Formula; Symmetry; Method; Result
tetragonal Tl2HgGeSe4; I-42m; a fit to the RPA's screening (on r2SCAN's bands); inverse screening length μ 1.20 Å⁻¹
K2WTcO6; P4/mmm; r2SCAN meta-GGA; energy gain of the FM state over the most stable alternative spin configuration -340 meV per magnetic atom
orthorhombic MnSiB; Fdd2; r2SCAN meta-GGA; magnetization M 0.00 μ_B/atom
monoclinic Ba2Ca(BO3)2; C2/m; GGA-PBE; "density 4.59 g/cc; decomposition energy (negative if stable) -26 meV per atom; atomization energy per atom 6.21 eV per atom"
monoclinic KNaV2O6; C2/c; r2SCAN meta-GGA; computed minimum direct band gap 3.64 eV
orthorhombic Cu3BrCl2; Cmc21; r2SCAN+rVV10; cell volume per atom 19.9 Å^3/atom
EuNi3Cu2; P6/mmm; r2SCAN+U, with Eu²⁺ and U = 5 eV; "lowest-lying empty 4f level position calculated with r2SCAN + Hubbard U 8.8 eV; position of the highest occupied 4f level (r2SCAN+U) -0.8 eV"
K2AgAu; Fm-3m; r2SCAN+rVV10; magnetization M 0.00 μ_B/atom